| Crystal | System | Functional | Remark | Vacancy formation energy Ev^f (Cu) [eV] | Energy of formation of a Cu self-interstitial [eV] |
|---|---|---|---|---|---|
| Cu bulk self-diffusion | - | r2SCAN+rVV10 | the same calculation in r2SCAN missed its lab check | 1.26 | 3.66 |
| Cu self-diffusion along the coincidence interface of Cu(111) with W(110) | 10:8 coincidence cell, rotation angle 5.3°, W strained by -0.3% and -2.3% | DFT-PBEsol | the same calculation in r2SCAN missed its lab check; an idealized interface | 1.04 | 2.85 |